{"formula": "Mg at the coincidence-site interface formed by Ru(0001) and WC-structure TaN(0001) with N termination", "case": "optimal segregation site, A = 1.01 nm² per solute, coincidence lattice of 16:13 surface meshes, azimuthal rotation 13.9°, TaN strained by 2.2% and 2.2%", "xc": "r2SCAN meta-GGA", "remark": "an idealized interface, with no sites tried inside the TaN", "nearest N neighbor distance of the Mg solute [angstrom]": 2.09, "nearest Ru neighbor distance of the Mg solute [angstrom]": 2.68, "net Bader charge of the Mg solute [e]": 1.67, "Voronoi polyhedral volume of the Mg solute atom [Å^3]": 12.8}